Calculated properties

With VASP (PBEsol), we obtain for SnSe, doped with 10^19.6 cm⁻³ Na, grown at 700 °C with anion share 1 (remark: in holes, at the solubility limit) a log10 of the doping limit per cm³ of 20.87.
With our DFT code (r²SCAN), we obtain for Nb-doped WSe₂ (10^20.3 cm⁻³) grown at 700 °C with an anion share of 0.65 (remark: in holes, at the solubility limit) a log10 of the doping limit per cm³ of 20.78.
With our DFT code (r²SCAN), we obtain for SnO, doped with 10^19.56 cm⁻³ Na and 10^19.4 cm⁻³ Pb, grown at 300 °C with anion share 1 (remark: in holes, at the solubility limit) a log10 of the doping limit per cm³ of 19.42.
Calculations on GaAs, doped with 10^20.7 cm⁻³ Zn and 10^17.6 cm⁻³ S, grown at 1000 °C with anion share 0.48 with our DFT code (r²SCAN) (remark: in holes, at the solubility limit) yield a log10 of the doping limit per cm³ of 20.74.
Calculations on P-doped ZnTe (10^15.8 cm⁻³) grown at 700 °C with an anion share of 0.3 with VASP (PBEsol) (remark: in holes, at the solubility limit) yield a log10 of the doping limit per cm³ of 19.87.
With VASP (PBEsol with hybrid band edges), we obtain for SnS, doped with 10^19.43 cm⁻³ Na and 10^20.7 cm⁻³ Ge, grown at 200 °C with anion share 1 (remark: in holes, at the solubility limit) a log10 of the doping limit per cm³ of 18.54.
Calculations on BP, doped with 10^20.4 cm⁻³ Be, grown at 900 °C with anion share 0.6 with VASP (PBEsol) (remark: in holes, at the solubility limit) yield a log10 of the doping limit per cm³ of 18.78.
Calculations on GaSb–GaAs mixed crystal with 20% GaAs and Zn impurities at a density of 10^19.7 cm⁻³ (growth conditions: 700 °C, anion share 0.42) with VASP (PBEsol with hybrid band edges) (remark: in holes, at the solubility limit) yield a log10 of the doping limit per cm³ of 20.20.